Calculated properties

According to r²SCAN+U, NaSrCeF<sub>6</sub> in P3, no. 143 has a hull distance of 0.0 meV/atom and a ρ of 4.83 g/cm^3.
According to r²SCAN, Ba<sub>3</sub>Cu<sub>2</sub>O<sub>6</sub> in I4/mmm, no. 139 has a mean Bader effective charge Q<sub>B</sub> of Ba of 1.55 e, a mean Bader effective charge Q<sub>B</sub> of Cu of 1.24 e and a mean Bader effective charge Q<sub>B</sub> of O of -1.19 e.
According to r²SCAN, Y<sub>2</sub>PdPt<sub>3</sub>In<sub>2</sub> in P3m1, no. 156 has a mean Bader effective charge Q<sub>B</sub> of Y of 1.81 e, a mean Bader effective charge Q<sub>B</sub> of Pd of -0.82 e, a mean Bader effective charge Q<sub>B</sub> of Pt of -1.30 e and a mean Bader effective charge Q<sub>B</sub> of In of 0.55 e.
At the r²SCAN level, Sn<sub>3</sub>W(PO<sub>4</sub>)<sub>6</sub> in R3, no. 146 shows a Sn 5s electron count per atom (filled states) of 0.6, an occupied Sn 5s band centre relative to the VBM of -8.41 eV, a Sn 5p electron count per atom (filled states) of 0.9, an occupied Sn 5p band centre relative to the VBM of -5.67 eV, a W 5d electron count per atom (filled states) of 3.1 and an occupied W 5d band centre relative to the VBM of -5.36 eV.
According to r²SCAN+rVV10, Bi<sub>2</sub>Ta<sub>3</sub>Se<sub>6</sub> in P6<sub>3</sub>/mcm, no. 193 has a free-carrier plasma energy without interband screening of 2.36 eV, a lowest plasmon excitation energy of 19.60 eV, a solar-weighted absorptance of an optically thick sample of 61 %, a visible light transmittance of a 10 nm film of 40 %, a bandwidth of hyperbolic dispersion of 0.00 eV and a mean imaginary dielectric constant ε₂ due to interband transitions at wavelengths of 800 to 2500 nm of 9.7.
At the r²SCAN+rVV10 level, Ba4In2Se2S5 in P4/mbm shows a volume per atom of 28 Å³/atom.
At the r²SCAN level, MnNi<sub>12</sub>Sb<sub>3</sub> in P4/mmm, no. 123 shows a calculated SOC-corrected band gap of 0.00 eV.
At the r²SCAN level, V<sub>4</sub>Cr<sub>2</sub>Ga<sub>3</sub>C<sub>3</sub> in C2/c, no. 15 shows a Ga 4p electron count per atom (filled states) of 2.3, a barycentre of the filled part of the Ga 4p band referenced to the Fermi energy of -3.50 eV, a C 2p electron count per atom (filled states) of 3.3 and a barycentre of the filled part of the C 2p band referenced to the Fermi energy of -4.67 eV.